First-principles data

Crystal; System; Theory; Remark; Energy barrier for the surface reaction from the adsorbed initial state [eV]
elementary step MoO₂I₂* → MoOI₂* + O* on H-covered Mo(110) with 10.7 preadsorbed H atoms per nm²; surface cell area 1.12 nm²; rev-vdW-DF2; "this method missed its lab check on clean surfaces' barriers; it may split as it lands"; 0.25
reaction Ir(C2H4)2(acac)* → Ir(CH3C(O)CC(CH3)O)(C2H4)2* + H* on Ir(111) precovered with 7.4 O per nm²; 1.61 nm² cell, acac: acetylacetonate; RPBE//rev-vdW-DF2; the reactant is unbound in this method, so this means little; 1.40